At the PET-MAD-S 1.6 (machine-learned potential) level, AgCu5Sn2 [Pm] (-2% biaxial strain in the (010) plane) shows a volume per atom of 14.6 A^3/atom.
According to DFT (PBEsol), FeCoPtNi [Pmmm] has a volume per atom of 11.9 A^3/atom.
At the AM05 level, disodium peroxide [No. 194] (remark: doubtful) shows a mean density of states in a window of roughly ±0.4 eV centred on E$_F$ of 1.782 states/eV per atom.
According to LAK, Hf5 Pt3 Si8 [No. 6] (on the lattice of Ti5Pt3Si8) has a mean density of states in a window of roughly ±0.4 eV centred on E$_F$ of 0.331 states/eV per atom.